DFT results

crystal; symmetry; case; theory; remark; γ_surf [J/m2]
Cd3IrO6 (21-31); R-3, No. 148; -; r²SCAN; may be polar; 1.00
Pd6Se; Pnma; (101) surface; r²SCAN; -; 1.12
Cs3IrF7 (310); P4/mbm, No. 127; -; r²SCAN; -; 0.22
CdAlSbTe (11-20); R3m, No. 160; -; r²SCAN+rVV10; -; 0.53
ZrAsTe; Immm; (011) surface; r²SCAN; -; 0.35
AgScW2O8 (010); P2/c, No. 13; -; r²SCAN; -; 0.34
ScIr2In (100); P4/mmm, No. 123; -; r²SCAN; -; 2.05
Na3GdBr6 (111); P21/c, No. 14; -; r²SCAN+rVV10; -; 0.31